First-principles data

r2SCAN meta-GGA predicts that an O atom (bonded to 2 In and 1 Ga; 2.86 Å from the defect) at an O vacancy (charge 0; the missing O was bonded to 2 In and 1 Ga; nearest metals In at 1.7 Å, Ga at 1.7 Å, In at 1.8 Å, Zn at 3.4 Å and In at 3.8 Å) in amorphous InGaZnO4 with a low mass density of 4.75 g cm⁻³ (remark: such values missed their lab check; a learned potential made the glass) has a quadrupole coupling C_Q of ¹⁷O of 5.34 MHz and a field-gradient asymmetry η of 0.13.